Calculated properties

Formula; Symmetry; Case; Method; Remark; Result
tetragonal Fe3Co2Al; P4/mmm; -; DFT-PBEsol; -; "density of states within about 0.4 eV of the Fermi level 0.860 states/eV per atom; spin polarisation near the Fermi level -56.43 %; largest spin moment on one atom 2.711 μB"
tetragonal ZrCoNiSi2; I-4m2; Sc incorporated on the Zr sublattice, 1 in 5; DFT-PBEsol; -; "density of states within about 0.4 eV of the Fermi level 0.664 states/eV per atom; spin polarisation near the Fermi level 2.46 %; largest spin moment on one atom 0.401 μB"
PtAgCu2; Pmm2; Mn substituting for Cu (next to 2 Ag, 6 Cu and 4 Pt), 25% Mn; DFT (LDA); -; "density of states within about 0.4 eV of the Fermi level 0.417 states/eV per atom; spin polarisation near the Fermi level -3.87 %; net spin moment of the cell 4.126 μB; largest spin moment on one atom 3.539 μB"
monoclinic TiNbAl6; C2/m; neutral H in an interstitial position, 24-atom cell; DFT (LDA); -; density of states within about 0.4 eV of the Fermi level 0.259 states/eV per atom
hexagonal TaMo3S8; P-6m2; N incorporated on the S sublattice (site 4 of 4), 12.5% N; r2SCAN+D3(BJ); -; density of states within about 0.4 eV of the Fermi level 0.063 states/eV per atom
monoclinic ordered Hf0.5Zr0.5TiMoN3; Pm; -; DFT-r2SCAN; -; "density of states within about 0.4 eV of the Fermi level 0.300 states/eV per atom; energy of mixing from ZrTiMoN3 and HfTiMoN3 in the Pm structure 1.112 meV/atom"
hexagonal NbMoS4; P-6m2; -; PBE+D3(BJ); -; density of states within about 0.4 eV of the Fermi level 0.364 states/eV per atom
rhombohedral LaGdH6; R-3m; neutral La-on-Gd antisite, 32-atom cell; DFT-PBEsol; -; "density of states within about 0.4 eV of the Fermi level 0.111 states/eV per atom; spin polarisation near the Fermi level -79.43 %; net spin moment of the cell 20.76 μB; largest spin moment on one atom 6.877 μB"
B2 LuIr; -; neutral Lu-site vacancy, 32-atom cell; DFT-r2SCAN; doubtful: the average over energy may be far from the value at the Fermi level itself, and can even change the other way; density of states within about 0.4 eV of the Fermi level 0.325 states/eV per atom
monoclinic Ti6CN5; P2/m; neutral C-on-N antisite (site 3 of 3), 24-atom cell; DFT-PBEsol; -; density of states within about 0.4 eV of the Fermi level 0.358 states/eV per atom
AuCd; R-3m; neutral Cd-on-Au antisite, 32-atom cell; revPBE+D3(BJ); -; density of states within about 0.4 eV of the Fermi level 0.283 states/eV per atom
L10 TiGa; P4/mmm; -; DFT-PBEsol; -; density of states within about 0.4 eV of the Fermi level 0.711 states/eV per atom
fluorite-type Al2Cu; -; neutral Cu-site vacancy, 24-atom cell; PBEsol+D3(BJ); -; density of states within about 0.4 eV of the Fermi level 0.300 states/eV per atom
hP12-WB2; P6_3/mmc; C incorporated on the B sublattice (site 2 of 3), 12.5% C; SCAN; -; density of states within about 0.4 eV of the Fermi level 0.388 states/eV per atom
tetragonal PdZnAl4; I422; -; PW91; -; density of states within about 0.4 eV of the Fermi level 0.349 states/eV per atom
cubic V3Al; Pm-3n; -; DFT-r2SCAN; doubtful; "density of states within about 0.4 eV of the Fermi level 1.163 states/eV per atom; spin polarisation near the Fermi level -20.57 %"
hexagonal close-packed Ru; -; Au at a substitutional site, 6.25% Au; r2SCAN+SOC; -; density of states within about 0.4 eV of the Fermi level 0.863 states/eV per atom
CoNi3Al4; P4/mmm; Rh substituting for Co, 1 in 4; DFT-PBEsol; -; "density of states within about 0.4 eV of the Fermi level 0.466 states/eV per atom; spin polarisation near the Fermi level 1.28 %; largest spin moment on one atom 0.204 μB"
monoclinic In2AlN2As; Pm; Pb incorporated on the Al sublattice (site 1 of 2), 1 in 4; DFT-r2SCAN; -; density of states within about 0.4 eV of the Fermi level 0.110 states/eV per atom
NiPd3Pt2Si3; Amm2; -; WC; -; density of states within about 0.4 eV of the Fermi level 0.220 states/eV per atom
monoclinic TiSnSe4; P2_1/m; In incorporated on the Sn sublattice, 25% In; DFT (LDA); -; density of states within about 0.4 eV of the Fermi level 0.349 states/eV per atom
orthorhombic MoRuAl4; Cmmm; In incorporated on the Al sublattice (next to 9 Al, 2 Mo and 3 Ru), 1 in 24; DFT-PBE; -; density of states within about 0.4 eV of the Fermi level 0.824 states/eV per atom
orthorhombic MnAl6; -; Ti incorporated on the Mn sublattice, 1 in 4; SCAN; -; density of states within about 0.4 eV of the Fermi level 0.419 states/eV per atom
rhombohedral Hf2Zr2CN3; R3m; O incorporated on the N sublattice (next to 3 Hf and 3 Zr), 1 in 12; SCAN; -; density of states within about 0.4 eV of the Fermi level 0.270 states/eV per atom
orthorhombic Pd3Ni4Ge4Si; Fmm2; -; DFT-r2SCAN; -; density of states within about 0.4 eV of the Fermi level 0.393 states/eV per atom
cubic Laves phase LaRu2; -; neutral Ru-site vacancy, 24-atom cell; DFT (LDA); -; density of states within about 0.4 eV of the Fermi level 1.316 states/eV per atom
Nb2CS2; -; P substituting for S in a sheet, 7.14% P; DFT-PBEsol; -; density of states within about 0.4 eV of the Fermi level 0.269 states/eV per atom
orthorhombic Cu2Ag2In3Sn; Pmm2; -; DFT-PBE; -; "density of states within about 0.4 eV of the Fermi level 0.339 states/eV per atom; energy of mixing from Cu4In3Sn and Ag4In3Sn in the Pmm2 structure 27.73 meV/atom"
orthorhombic Ta3Al5; Pmmm; under +1.2% of biaxial strain in the (010) plane; DFT-PBE; -; density of states within about 0.4 eV of the Fermi level 0.486 states/eV per atom
rhombohedral SnGe2C; R3m; Ga incorporated on the Ge sublattice (next to 3 Ge and 1 Sn), 1 in 14; DFT-r2SCAN; -; density of states within about 0.4 eV of the Fermi level 0.097 states/eV per atom
NbTi3O8; P2/m; neutral O vacancy (site 3 of 4), 24-atom cell; DFT-PBE; doubtful; density of states within about 0.4 eV of the Fermi level 0.367 states/eV per atom
hexagonal Cu3Sn; P6_3/mmc; -; BLYP; -; density of states within about 0.4 eV of the Fermi level 0.274 states/eV per atom